Computed values

Crystal; Case; Theory; Remark; ¹⁷O NMR quadrupolar coupling parameter C_Q [MHz]
amorphous InGaZnO4; "O atom (bonded to 1 In and 3 Zn; to 1 Ga and 2 Zn without the defect; 2.50 Å from the defect) at interstitial H (charge -1; as H on metal; nearest metals Ga at 1.6 Å, Zn at 1.8 Å, Zn at 2.9 Å, Ga at 3.1 Å and Zn at 3.5 Å)"; LAK on r2SCAN geometries; "such values missed their lab check; a learned potential made the glass; usually not the lowest form at this charge; includes a lasting rearrangement of the glass; the sign means little, as η is near 1"; -2.66
non-crystalline In–Ga–Zn oxide with [In]:[Ga]:[Zn] = 2:1:1; "O atom (bonded to 3 Ga; 3.43 Å from the defect) at an O vacancy holding one H (charge +1; as H on metal; the missing O was bonded to 2 In, 1 Ga and 1 Zn; nearest metals In at 2.1 Å, Zn at 2.2 Å, In at 2.2 Å, Ga at 2.5 Å and Zn at 3.0 Å)"; LAK on r2SCAN geometries; "such values missed their lab check; a learned potential made the glass"; 4.77
amorphous InGaO_x (In/Ga = 3/1); "O atom (bonded to 3 In and 1 Ga; 3.23 Å from the defect) at interstitial H (charge -1; as a hydroxyl; nearest metals In at 2.6 Å, In at 2.6 Å, In at 2.7 Å, Ga at 2.8 Å and Ga at 2.9 Å)"; HSE06 on r2SCAN geometries; "such values missed their lab check; a learned potential made the glass; it may ionize in a larger cell; metals trap two of the electrons, and in HSE06 such forms are almost never as stable as charge +1"; 3.92
non-crystalline In–Ga–Zn oxide with [In]:[Ga]:[Zn] = 1:3:2; "O atom (bonded to 2 In and 1 Ga; 2.90 Å from the defect) at interstitial H (charge -1; as a hydroxyl; nearest metals Ga at 2.4 Å, In at 2.7 Å, In at 2.8 Å, Ga at 3.1 Å and Zn at 3.4 Å)"; HSE06 on r2SCAN geometries; "such values missed their lab check; a learned potential made the glass; metals trap two of the electrons, and in HSE06 such forms are almost never as stable as charge +1"; 5.78
amorphous GaZnO_x (Ga/Zn = 1/2); "O atom (bonded to 2 Ga and 1 Zn; to 2 Ga and 2 Zn without the defect; 3.98 Å from the defect) at interstitial H (charge +1; as a hydroxyl; nearest metals Zn at 2.3 Å, Zn at 2.4 Å, Ga at 2.5 Å, Zn at 2.5 Å and Zn at 2.6 Å)"; LAK on r2SCAN geometries; "such values missed their lab check; a learned potential made the glass"; 5.09
non-crystalline In–Ga–Zn oxide with [In]:[Ga]:[Zn] = 4:2:3; O atom (bonded to 2 In and 2 Zn at 1.93 to 2.20 Å), defect-free, quenched sample 6; LAK on r2SCAN geometries; "such values missed their lab check; a learned potential made the glass"; -1.17